First-principles data

[r2SCAN+rVV10] P63/mmc Os(0001) on Pm-3m LuPd(111): interfacial work of separation = 3.55 J/m², minimum interfacial distance = 2.73 Å, contact potential difference Φ(Os) − Φ(LuPd) = 1.49 eV